Simulation summary

HSE06 run on interstitial H near the interface of amorphous HfO2 on amorphous SiO2, 4.0 Å into the amorphous HfO2 from interface 2, bonded to 1 O at charge +1, bonded to 3 Hf at charge -1 (remark: one site in one model; the H stays a proton, with its electrons on the stack's own atoms; this method missed its lab check) finished: isotropic 177Hf hyperfine splitting constant of the atom bearing the most spin density, in the 0 charge state = 71.4 MHz
HSE06 run on oxygen vacancy near the HfO2/Si(001) interface, 6.6 Å from the lower Si(001) interface (interface 2) into the amorphous HfO2, bonded to 3 Hf atoms (remark: one site in one model; this method missed its lab check) finished: isotropic 177Hf hyperfine splitting constant of the atom bearing the most spin density, in the +1 charge state = 419.6 MHz
HSE06 run on an O vacancy near the interface of amorphous HfO2 on amorphous InGaZn4O7, 3.1 Å into the amorphous HfO2 from interface 2, at a site bonded to 3 Hf + 1 Zn (remark: one site in one model; this method missed its lab check) finished: isotropic 177Hf hyperfine splitting constant of the atom bearing the most spin density, in the +1 charge state = 145.2 MHz
HSE06 run on O vacancy near the interface of HfO2 on SiO2 on Si(001), amorphous HfO2 side of the first SiO2/HfO2 boundary, interface 2, depth 1.6 Å, site coordinated to 3 Hf (remark: one site in one model; this method missed its lab check) finished: isotropic 177Hf hyperfine splitting constant of the atom bearing the most spin density, in the +1 charge state = 346.9 MHz